Ba4SeS3 in P2/m by r2SCAN+rVV10 → electrons per atom (filled shells, Ba 5p) 6.0, band centre from the valence band top (filled shells, Ba 5p) -12.21 eV, electrons per atom (filled shells, Se 4p) 5.4, band centre from the valence band top (filled shells, Se 4p) -1.14 eV, electrons per atom (filled shells, S 3p) 5.5, band centre from the valence band top (filled shells, S 3p) -1.30 eV
C10H10O2S2 in C2/c by r2SCAN+rVV10 → electrons per atom (filled shells, S 3p) 3.7, band centre from the valence band top (filled shells, S 3p) -3.45 eV
Y2Pt4CuSb3 in P-4m2 by r²SCAN → electrons per atom (filled shells, Y 4d) 2.1, band centre from the Fermi level (filled shells, Y 4d) -2.60 eV, electrons per atom (filled shells, Pt 5d) 9.1, band centre from the Fermi level (filled shells, Pt 5d) -3.83 eV, electrons per atom (filled shells, Cu 3d) 9.8, band centre from the Fermi level (filled shells, Cu 3d) -2.54 eV
C5H6BrClN4 in C2/c by r2SCAN+rVV10 → electrons per atom (filled shells, C 2p) 2.4, band centre from the valence band top (filled shells, C 2p) -5.92 eV, electrons per atom (filled shells, H 1s) 0.6, band centre from the valence band top (filled shells, H 1s) -6.31 eV, electrons per atom (filled shells, N 2p) 3.8, band centre from the valence band top (filled shells, N 2p) -4.68 eV